[DFT (PBEsol)] rhombohedral ordered AlP₀.₇₅As₀.₂₅ (R3m, no. 160), +0.5% uniaxial strain along [11-20]: lattice constant c = 76.45 Å, density = 2.712 g/cm³, mean distance to the nearest neighbour = 2.378 Å, shortest distance from Al to its first shell of neighbours = 2.369 Å, longest distance from Al to its first shell of neighbours = 2.454 Å, mean transverse strain = -0.132 %
[DFT-LDA] rhombohedral ordered NiGe₀.₂₅Si₀.₇₅ (R3, no. 146), +2.4% uniaxial strain along [1-100]: lattice constant c = 7.781 Å, density = 7.154 g/cm³, mean distance to the nearest neighbour = 2.347 Å, shortest distance from Si to its first shell of neighbours = 2.321 Å, longest distance from Si to its first shell of neighbours = 2.834 Å, mean transverse strain = -0.875 %
[DFT (PBE)] tetragonal Cd1 Cu2 Ge1 Te4 (I4̄, no. 82), +1.5% biaxial strain in the (110) plane: lattice constant c = 12.59 Å, density = 5.658 g/cm³, mean distance to the nearest neighbour = 2.647 Å, shortest distance from Ge to its first shell of neighbours = 2.706 Å, longest distance from Ge to its first shell of neighbours = 2.723 Å, strain normal to the (110) plane = -1.209 % [lab value: unstrained Cd1 Cu2 Ge1 Te4 (tetragonal, I-42m): density 6.05 g/cm³]
[DFT (PBE)] CdZnO2 (P-4m2), +0.5% biaxial strain in the (100) plane: lattice constant c = 4.993 Å, density = 5.952 g/cm³, mean distance to the nearest neighbour = 2.072 Å, shortest distance from Cd to its first shell of neighbours = 2.224 Å, longest distance from Cd to its first shell of neighbours = 2.225 Å, strain normal to the (100) plane = -0.518 %
[DFT (PBEsol)] rhombohedral As2 Ir1 Pb1 (R3m, no. 160), at 4 GPa (remark: doubtful): lattice constant c = 22.96 Å
[DFT-LDA] rhombohedral F6 Pb1 Si1 (R3̄, no. 148), -0.5% biaxial strain in the (10-10) plane: lattice constant c = 13.87 Å, density = 5.815 g/cm³, mean distance to the nearest neighbour = 1.779 Å, shortest distance from Pb to its first shell of neighbours = 2.460 Å, longest distance from Pb to its first shell of neighbours = 2.467 Å, strain normal to the (10-10) plane = 0.518 %
[DFT (PBE)] rhombohedral Cl4 Pb1 Sr1 (R3̄m, no. 166), +1.5% uniaxial strain along [11-20]: lattice constant c = 24.20 Å, density = 4.120 g/cm³, mean distance to the nearest neighbour = 3.035 Å, shortest distance from Cl to its first shell of neighbours = 3.031 Å, longest distance from Cl to its first shell of neighbours = 3.078 Å, mean transverse strain = -0.554 %
[DFT (PBE)] rhombohedral ordered Mg₀.₂Zn₀.₈S₀.₆Se₀.₄ (R3m, no. 160), +1.2% uniaxial strain along [1-100]: lattice constant c = 48.55 Å, density = 4.035 g/cm³, mean distance to the nearest neighbour = 2.407 Å, shortest distance from S to its first shell of neighbours = 2.355 Å, longest distance from S to its first shell of neighbours = 2.471 Å, mean transverse strain = -0.347 %